According to PBE, O9Pb3Ti2Zr in Pmm2, no. 25 has a lattice constant a of 3.953 Å, a b-axis lattice constant of 11.77 Å and a c of 4.628 Å. At the r²SCAN level, a (0001)-oriented surface of Pt2Si3 in P63/mmc, no. 194 (film 12.1 angstroms in thickness) shows a surface energy γ of 1.27 J/m². According to PBE, a (100)-oriented surface of PdPtSn8 in C222, no. 21 (film 9.6 angstroms in thickness) (remark: doubtful: it includes the strain energy of another functional's geometry) has a surface energy γ of 0.73 J/m². At the PBE+D3 level, a (11-20)-oriented surface of ordered ZnS0.5Te0.5 in R3m, no. 160 (film 8.2 angstroms in thickness) shows an ionization potential (IP) of 5.42 eV. According to LDA, a sheet of Mo2S3Se in Cm (1 layer) (remark: doubtful) has a direction-averaged hole mass mh (harmonic mean) of 3.086 mₑ. At the PBE+D3(BJ) level, an isolated sheet of CdI2-type vanadium ditelluride (1 layer thick) shows a net spin moment of 0.23 μB/atom. At the PBEsol level, a (100)-oriented surface of Al4CuRh in I422, no. 97 (film 9.0 angstroms in thickness) (remark: doubtful) shows a surface energy γ of 1.70 J/m². At the r²SCAN level, Be5Zr in R32, no. 155 shows a D(E) averaged from about 0.4 eV below to about 0.4 eV above EF of 0.282 states/eV per atom. According to r²SCAN, a (010)-oriented surface of AsGa2InP2 in Imm2, no. 44 (film 18.0 angstroms in thickness) has a surface energy γ of 0.86 J/m². According to PBEsol, a (110)-oriented surface of ordered Mg0.75Zn0.25O in P4/mmm, no. 123 (film 4.2 angstroms in thickness) has a mean nearest-neighbor separation of 2.100 Å, a slab thickness d between the centres of the outermost atoms of 2.270 Å and a minimum atomic pair distance r_min of 2.096 Å. At the MACE-MPA-0 (machine-learned potential) level, CuO2Zn in P3m1, no. 156 shows a VRH shear modulus G of 23.15 GPa, a Hill Young's modulus EH of 65.45 GPa, an elastic stiffness coefficient c11 of 164.2 GPa, an elastic stiffness coefficient c12 of 123.4 GPa, an elastic stiffness coefficient c13 of 96.84 GPa and an elastic stiffness coefficient c33 of 173.1 GPa. At the LDA level, a (001)-oriented surface of silver pertechnetate in I41/a, no. 88 (film 11.1 angstroms in thickness) shows a conduction band minimum below the vacuum level of 6.06 eV. At the MACE-MPA-0+D3(BJ) (machine-learned potential) level, In4Sb3P in P-43m shows a ΔHf of -0.06 eV atom⁻¹. According to MS2, an isolated sheet of Ge2S5SbSc in P3m1, no. 156 (1 layer thick) has a direction-averaged hole mass mh (harmonic mean) of 0.559 mₑ. At the PBE level, the neutral point defect Va_Si (site 1 of 2) in silicon dioxide in C2, no. 5 (supercell size: 36 atoms) shows a net spin magnetic moment per cell of 2 μ_B and a highest spin magnetic moment among all atomic sites of 0.676 μ_B. At the PBEsol level, the point defect Si_C (next to 4 Ta and 2 Zr) in C4Ta3Zr in Pm-3m, no. 221 (1 out of 16) shows a D(E) averaged from about 0.4 eV below to about 0.4 eV above EF of 0.319 states/eV per atom. At the PBE level, the neutral point defect Va_Al in ordered Sc0.25Ga0.5Al0.25N in P3m1, no. 156 (supercell size: 32 atoms) (remark: doubtful: the moment doesn't fit the electron count, so bands are partly filled on this k-mesh) shows a computed widest gap in the density of states around EF of 1.021 eV and a computed E_LUMO − E_HOMO of 0.000 eV. According to PBEsol, the (100) surface of YTaO4 in P21 (5.1 Å film) has an ionization potential (IP) of 6.77 eV. According to SCAN, the neutral point defect Va_O (site 1 of 2) in hexagonal tungsten(VI) oxide in P6/mmm, no. 191 (supercell size: 24 atoms) (remark: doubtful: the moment doesn't fit the electron count, so bands are partly filled on this k-mesh) has a net spin magnetic moment per cell of 0.687 μ_B and a highest spin magnetic moment among all atomic sites of 0.282 μ_B. According to r²SCAN, RuPt in P-6m2 has a ΔHf of 0.14 eV atom⁻¹. According to LDA, an isolated sheet of ordered Hf0.5Zr0.5S1.25Se0.75 in Cm, no. 8 (2-layer) has a CBM effective mass of 0.34 mₑ. According to rev-vdW-DF2, the point defect Pb_Sb (3-fold site) in antimony sulfide in C2/m, no. 12 (1 out of 12) has a substitutional energy of 0.12 eV. According to PBEsol, the neutral point defect Al_Ni in AlCoNiRu in F-43m, no. 216 (supercell size: 32 atoms) has a D(E) averaged from about 0.4 eV below to about 0.4 eV above EF of 1.128 states/eV per atom, a spin polarization ratio near the Fermi energy of -10.82 %, a net spin magnetic moment per cell of 11.99 μ_B and a highest spin magnetic moment among all atomic sites of 0.949 μ_B. According to PBEsol, the neutral point defect Va_Si in Co3GeSi2Ti3 in P31m, no. 157 (supercell size: 27 atoms) has a D(E) averaged from about 0.4 eV below to about 0.4 eV above EF of 0.726 states/eV per atom.